Calculated properties

Q: What does r2SCAN give for a neutral nitrogen vacancy defect (Va(N)) in LiV2N3 in #63?
A: The change of the net moment by a vacancy is 0.43 μB.